Computed values

CrMoO₆ [P2₁/m]
functional: r²SCAN
hole effective mass (harmonic mean over directions): 2.085 m₀

Rb₄ZrSe₄ [P4̄3m]
functional: PBEsol
remark: doubtful
hole effective mass (harmonic mean over directions): 4.956 m₀

SiZr2TiO8 [P-4m2]
functional: PBE
remark: doubtful
hole effective mass (harmonic mean over directions): 1.241 m₀

AuBS₂ [I4̄2d]
functional: PBEsol
hole effective mass (harmonic mean over directions): 0.641 m₀